DFT (r2SCAN) run on Si (Fd3̄m, cubic), vanadium interstitial at the Lomer edge dislocation, Burgers vector 1/2⟨110⟩, line along ⟨110⟩, glide plane (001), core structure: 5/7 ring, one defect per 15.4 Å of line (remark: the crystal between the cell's cores is strongly sheared) finished: nearest-neighbor distance of V at the dislocation core, charge state 0 = 2.51 Å, net atomic charge of V at the dislocation core from Löwdin population analysis, charge state 0 = 0.65 e, local magnetic moment of V at the dislocation core, charge state 0 (Hirshfeld partitioning) = 2.42 Bohr magnetons, distance from the dislocation core center to the most stable site, q = 0 = 1.9 Å, excess Voronoi volume, in the undecorated dislocation core, of the lowest-energy site for defect charge 0 = 12.8 %